First-principles data

Q: What does RPBE//rev-vdW-DF2 give for the reaction SiHCl3* → SiCl3* + H* on Si-terminated TiSi(210) (axes b < c < a)?
A: The forward barrier Ea,fwd, referenced to the adsorbed reactant is 0.03 eV and the transition-state energy referenced to the vapour-phase reactant is -0.18 eV.

Q: What does rev-vdW-DF2 give for the dissociation of MoOBr* into MoO* and Br* on Si-terminated hexagonal MoSi2(10-11) (remark: this method missed its lab check; the surface itself rearranges)?
A: The forward barrier Ea,fwd, referenced to the adsorbed reactant is 0.97 eV.

Task: estimate the rev-vdW-DF2 result for the elementary step *CHNH → *CNH + *H on the Ni/Si-terminated (010) facet of NiSi in the cell setting with b < a < c (remark: this method missed its lab check).
Answer: forward barrier Ea,fwd, referenced to the adsorbed reactant 1.28 eV

Task: estimate the optB88-vdW//rev-vdW-DF2 result for the bond scission of adsorbed CH3C(O)N that gives CH3CO* and N* on cobalt (0001) (remark: the same calculation in rev-vdW-DF2 missed its lab check).
Answer: forward barrier Ea,fwd, referenced to the adsorbed reactant 0.81 eV

Q: What does RPBE//rev-vdW-DF2 give for the reaction OSiO* → SiO* + O* on Mo(321)?
A: The forward barrier Ea,fwd, referenced to the adsorbed reactant is 0.41 eV.

Q: What does rev-vdW-DF2 give for the elementary step IrF6* → IrF5* + F* on CH3-covered Ir(111) with 5.8 preadsorbed CH3 per nm² (1.03 nm² cell) (remark: this method missed its lab check on clean surfaces' barriers; the saddle has no imaginary mode on a rigid slab)?
A: The forward barrier Ea,fwd, referenced to the adsorbed reactant is 0.32 eV, the transition-state energy referenced to the vapour-phase reactant is -2.30 eV and the change in apparent activation energy relative to the clean surface, both measured from the gas phase is -0.13 eV.

Q: What does r²SCAN+rVV10//rev-vdW-DF2 give for AlH(CH3)2Cl* → AlH(CH3)Cl* + CH3* on Al-terminated RuAl(100) (remark: the same calculation in rev-vdW-DF2 missed its lab check; a lower path, on which other bonds change too, may exist)?
A: The forward barrier Ea,fwd, referenced to the adsorbed reactant is 1.61 eV.

Q: What does r²SCAN+rVV10//rev-vdW-DF2 give for SiICH2CHCH2(ads) → CH2CHCH2(ads) + SiI(ads) on IrSi(011) with Si termination, axes b < a < c (remark: the same calculation in rev-vdW-DF2 missed its lab check)?
A: The forward barrier Ea,fwd, referenced to the adsorbed reactant is 1.26 eV.

Q: What does optB88-vdW//rev-vdW-DF2 give for splitting of AlH(CH3)2Cl* into AlH(CH3)Cl* + CH3* on the mixed aluminum/nickel-terminated NiAl(110) surface (remark: the same calculation in rev-vdW-DF2 missed its lab check; an earlier saddle may be higher)?
A: The forward barrier Ea,fwd, referenced to the adsorbed reactant is 0.53 eV.

Task: estimate the optB88-vdW//rev-vdW-DF2 result for the reaction AlH(iPr-amd)* → Al(iPr-amd)* + H* on Al/Co-terminated CoAl(110) (iPr-amd: N,N'-diisopropylacetamidinate) (remark: the same calculation in rev-vdW-DF2 missed its lab check; the program warned about an electronic state).
Answer: forward barrier Ea,fwd, referenced to the adsorbed reactant 0.07 eV

Q: What does RPBE//rev-vdW-DF2 give for CH2N* → HCN* + H* on the Al-terminated θ-CuAl2(001) surface (remark: the surface itself rearranges)?
A: The forward barrier Ea,fwd, referenced to the adsorbed reactant is 1.33 eV.

Task: estimate the r²SCAN+rVV10//rev-vdW-DF2 result for the reaction Al(CH3)(Cp)* → Al(Cp)* + CH3* on Al-terminated Al3Ta(110) (remark: the same calculation in rev-vdW-DF2 missed its lab check).
Answer: forward barrier Ea,fwd, referenced to the adsorbed reactant 0.54 eV